With HSE06, we obtain for a vacancy–vacancy defect pair (V_O–V_O) in wurtzite zinc monoxide (ground-state structure at each charge state q) (remark: the pair may not be bound; its two charges lie on unlike sites or axes; not checked against measurements) a transition level above valence band (+2/0) of 1.90 eV, a pressure coefficient of the transition level's height above the valence band (+2/0) of -67 meV/GPa and a pressure coefficient of the transition level's depth below the conduction band (+2/0) of 83 meV/GPa.
Calculations on monoclinic P21/c Hf0.5Zr0.5O2 with 6.25% cation-site Sc doping and 1.56% of O sites vacant for charge compensation (Hf15Zr15Sc2O63 SQS supercell, one configuration, matched to the polar phase's (001) plane at 0% biaxial strain, own lowest-energy orientation) with r2SCAN (remark: not checked against measurements) yield a calculated band gap (counting any defect levels) of 4.03 eV.
With LDA, we obtain for a rhombohedral-stacked WS2 bilayer in the AbA BcB configuration (in-plane lattice strained -1% along both axes, site letters run upward, cations lowercase and anions uppercase) (remark: not checked against measurements) a valence band maximum relative to the vacuum above of -5.619 eV and a conduction band minimum relative to the vacuum above of -4.219 eV.
With PBEsol ΔSCF on r²SCAN+rVV10 geometries, we obtain for a Co atom (in C10H8Co; bonded to 10 C, and to Co of the surface) of reacted CoCp2 (split into C10H8Co (on Co) and 2 × H (on Co)) on adsorbate-free Co (0001) facet (surface coverage 1.19 nm⁻²) (remark: not checked against measurements; other products may be lower; less sure for a transition metal in a compound) a core-level Co 2p3/2 binding-energy shift (relative to Co bonded to 7 C in gaseous CoCp(CO)2, after adding the adsorbate-free surface's work function) of -1.83 eV.